DFT results

When EuRhIr [Imma] is calculated with DFT (r2SCAN), the formation energy is -0.55 eV atom⁻¹.
We ran DFT (r2SCAN) on CaIn2Ga4 [Cmcm] and found that its formation energy is -0.27 eV atom⁻¹.